Simulation summary

bare Si(100), with buckled dimers (p(2×2)) versus amorphous Si3N4 with 4.3 NH2 and 4.3 NH per nm², initial uptake of methylsilane with no inhibitor, precursor at 10 Pa by transition-state theory on r²SCAN+rVV10 (no better than guessing on published processes) (remark: this method missed its lab check on sticking probabilities; first steps on ideal surfaces, not a film's selectivity; one patch of a glass that a learned potential made; the slab has a lower form; this approach missed its lab check on selectivity; uptake on bare Si may be too low) -> Δlog₁₀(uptake rate) at 400 °C (bare Si minus Si₃N₄) 11.1, Δlog₁₀(uptake rate) at 500 °C (bare Si minus Si₃N₄) 9.8